Calculations on the 197Au Mössbauer spectrum of SrAuScTe3 [P21/m] with r2SCAN+rVV10 yield a quadrupole splitting (QS) at the Au site of 0.89 mm/s, a gold electric field gradient (Vzz) of 7.71 ×10²¹ V/m² and an EFG asymmetry parameter η at the Au site of 0.73.
Calculations on Au-197 Moessbauer spectrometry of Au2Ba13 [#2] with DFT (r2SCAN) yield a quadrupole splitting (QS) at the Au site of -0.52 mm/s, a gold electric field gradient (Vzz) of -4.42 ×10²¹ V/m² and an EFG asymmetry parameter η at the Au site of 0.83.
Calculations on the 197Au Mössbauer spectrum of BaAu(HF2)F4 [P-1] with DFT (r2SCAN) yield a quadrupole splitting (QS) at the Au site of -2.01 mm/s, a gold electric field gradient (Vzz) of -18.1 ×10²¹ V/m² and an EFG asymmetry parameter η at the Au site of 0.52.
Calculations on Ir-193 Moessbauer spectrometry of CInIrSr2 [#123] with DFT (r2SCAN) yield a quadrupole splitting (QS) at the Ir site of -11.99 mm/s, an iridium electric field gradient (Vzz) of -77.7 ×10²¹ V/m² and an EFG asymmetry parameter η at the Ir site of 0.00.
With r2SCAN+rVV10, we obtain for Au-197 Moessbauer spectrometry of Au2Ba6Zn [#69] a quadrupole splitting (QS) at the Au site of 0.56 mm/s, a gold electric field gradient (Vzz) of 5.29 ×10²¹ V/m² and an EFG asymmetry parameter η at the Au site of 0.11.
Calculations on Au-197 Moessbauer spectrometry of AuCrGeS3 [#63] with DFT (r2SCAN) yield a quadrupole splitting (QS) at the Au site of -4.36 mm/s, a gold electric field gradient (Vzz) of -41.1 ×10²¹ V/m² and an EFG asymmetry parameter η at the Au site of 0.03.
Calculations on the 197Au Mössbauer spectrum of BaAu4Bi4 [P42/nmc] with r2SCAN+rVV10 yield a quadrupole splitting (QS) at the Au site of -1.25 mm/s, a gold electric field gradient (Vzz) of -11.7 ×10²¹ V/m² and an EFG asymmetry parameter η at the Au site of 0.27.
Calculations on the 193Ir Mössbauer spectrum of Y3IrPtAl2Sn2 [Amm2] with DFT (r2SCAN) yield a quadrupole splitting (QS) at the Ir site of 3.57 mm/s, an iridium electric field gradient (Vzz) of 22.5 ×10²¹ V/m² and an EFG asymmetry parameter η at the Ir site of 0.42.
With DFT (r2SCAN), we obtain for Au-197 Moessbauer spectrometry of AuCu2Ga2 [#12] a quadrupole splitting (QS) at the Au site of 0.94 mm/s, a gold electric field gradient (Vzz) of 7.83 ×10²¹ V/m² and an EFG asymmetry parameter η at the Au site of 0.92.
Calculations on the 193Ir Mössbauer spectrum of TlBa3IrO6 [R-3c] with DFT (r2SCAN) yield a quadrupole splitting (QS) at the Ir site of 2.40 mm/s, an iridium electric field gradient (Vzz) of 15.5 ×10²¹ V/m² and an EFG asymmetry parameter η at the Ir site of 0.00.
Calculations on the 197Au Mössbauer spectrum of CsAuPSe2S [C2/m] with r2SCAN+rVV10 yield a quadrupole splitting (QS) at the Au site of -5.21 mm/s, a gold electric field gradient (Vzz) of -49.1 ×10²¹ V/m² and an EFG asymmetry parameter η at the Au site of 0.06.
Calculations on Au-197 Moessbauer spectrometry of AuSc4Se2Te [#10] with DFT (r2SCAN) yield a quadrupole splitting (QS) at the Au site of -3.03 mm/s, a gold electric field gradient (Vzz) of -27.2 ×10²¹ V/m² and an EFG asymmetry parameter η at the Au site of 0.55.
Calculations on the 197Au Mössbauer spectrum of Sc2PtAuGa4 [Amm2] with DFT (r2SCAN) yield a quadrupole splitting (QS) at the Au site of 1.27 mm/s, a gold electric field gradient (Vzz) of 11.7 ×10²¹ V/m² and an EFG asymmetry parameter η at the Au site of 0.37.
Calculations on Au-197 Moessbauer spectrometry of AuHfZn2 [#123] with DFT (r2SCAN) yield a quadrupole splitting (QS) at the Au site of 0.80 mm/s, a gold electric field gradient (Vzz) of 7.52 ×10²¹ V/m² and an EFG asymmetry parameter η at the Au site of 0.00.
Calculations on the 193Ir Mössbauer spectrum of IrPdAl4 [C2/m] with DFT (r2SCAN) yield a quadrupole splitting (QS) at the Ir site of -1.78 mm/s, an iridium electric field gradient (Vzz) of -10.7 ×10²¹ V/m² and an EFG asymmetry parameter η at the Ir site of 0.72.
Calculations on Ir-193 Moessbauer spectrometry of Ir3Mg13 [#167] with DFT (r2SCAN) yield a quadrupole splitting (QS) at the Ir site of -0.46 mm/s, an iridium electric field gradient (Vzz) of -2.91 ×10²¹ V/m² and an EFG asymmetry parameter η at the Ir site of 0.35.